Within GGA-PBEsol, the (001) surface of Sc3Se2S2 (C2/m) (19.1 Å film) is found to have a density of states within about 0.2 eV of the Fermi level of 0.293 states/eV per atom.